formula  theory  remark  Φ_Bn [eV]  Φ_Bp [eV]
P6₃/mmc Cr₂AlC (0001) on a R3̄ La₄Ti₃O₁₂ (0001) substrate  r²SCAN+rVV10 with HSE06 band edges  this method failed a lab check: a barrier's change between two metals on one substrate  0.56  3.93